Calculated properties

DFT-HSE06 predicts that a 2D sheet of CdCl₆Ni₂ has a magnetic moment of 0.44 μB/atom.
DFT-PBEsol predicts that orthorhombic IrNi₃ (space group Pmm2, #25) (remark: doubtful) has a magnetic moment of 0.51 μB/atom.
rev-vdW-DF2 gives hexagonal ReSe₄Ti (space group P6̄m2, #187) a magnetic moment of 0.02 μB/atom.
DFT-PBEsol gives monoclinic Mn₃O₈Ru (space group Pm, #6) (uniaxial strain ε = -0.8% along [100]) (remark: not the ground state; doubtful) a magnetic moment of 0.59 μB/atom.
PBE+U gives TlCrOF3 (space group P21) a magnetic moment of 0.33 μB/atom.
DFT-r2SCAN predicts that CsCrTa2O7 (space group Pmc21) has a magnetic moment of 0.27 μB/atom.
DFT-PBE gives orthorhombic Fe₃SnTl (space group Pnma, #62) a magnetic moment of 1.37 μB/atom.
mBJ predicts that BiFe2AlO6 (space group R3) (+3.6% shear strain between [1-100] and [0001]) has a magnetic moment of 0.00 μB/atom.
DFT-PBEsol gives tetragonal Al₂CoNi (space group P4mm, #99) a magnetic moment of 0.16 μB/atom.
DFT-PBE gives trigonal Al₂F₉Fe (space group P3̄m1, #164) (+2% isotropic strain within the (0001) plane) a magnetic moment of 0.42 μB/atom.
LAK predicts that orthorhombic Co₂Fe₄NiPt (space group Amm2, #38) (uniaxial strain ε = -3.6% along [100]) has a magnetic moment of 2.06 μB/atom.
AM05 predicts that orthorhombic Co₄GeSi (space group Pmn2₁, #31) has a magnetic moment of 0.18 μB/atom.